DFT results

Compound & Case & Theory & Remark & ⁶⁷Zn quadrupolar coupling constant C_Q [MHz] \\
\hline
amorphous indium gallium zinc oxide with an atomic ratio of In:Ga:Zn = 5:1:6 & Zn atom (bonded to 4 O; to 5 O without the defect; 3.43 Å from the defect) at interstitial H (charge -1; as a hydroxyl; nearest metals In at 2.2 Å, Zn at 2.4 Å, Zn at 2.5 Å, In at 2.5 Å and In at 2.9 Å) & HSE06 on r2SCAN geometries & such values missed their lab check; a learned potential made the glass; metals trap two of the electrons, and in HSE06 such forms are almost never as stable as charge +1; includes a lasting rearrangement of the glass & -17.2 \\